First-principles data

Formula & Space group & Theory & Hole Fermi-surface complexity factor from one-shot GW & G0W0 hole effective mass along the lightest direction [m₀] & m$_h$* (G0W0, heaviest direction) [m₀] & Assured N$_v$*K* for holes from single-shot GW & Assured m*$_{DOS}$,h (G₀W₀) [m₀] \\
\hline
alpha-CaF$_2$ & - & G0W0@r2SCAN & 7.7 & 2.00 & 2.00 & 7.4 & 6.71 \\
trigonal Zn$_2$CaP$_2$ & P$\bar{3}$m1, trigonal & G0W0@r2SCAN & 1.2 & 0.38 & 0.70 & 1.2 & 0.52 \\
Ba2Ca2Bi2S & I4/mmm & G0W0@r2SCAN & 2.7 & 0.14 & 3.89 & 2.7 & 0.41 \\
tetragonal InNaTe$_2$ & I4/mcm, tetragonal & G0W0@r2SCAN & 3.4 & 0.53 & 0.73 & 3.4 & 1.32 \\
tetragonal VBO$_4$ & I$\bar{4}$, tetragonal & G0W0@r2SCAN & 2.8 & 3.31 & 5.47 & 2.4 & 5.48 \\
hexagonal HfK$_2$O$_3$ & P6$_3$/mcm, hexagonal & G0W0@r2SCAN & 1.2 & 1.17 & 5.55 & 1.2 & 2.43 \\
trigonal Bi$_2$Mg$_2$Ca & P$\bar{3}$m1, trigonal & G0W0@r2SCAN & 0.9 & 0.14 & 0.53 & 0.9 & 0.26 \\
chalcopyrite AgInS2 & I-42d & G0W0@r2SCAN & 1.0 & 0.49 & 0.94 & 1.0 & 0.72 \\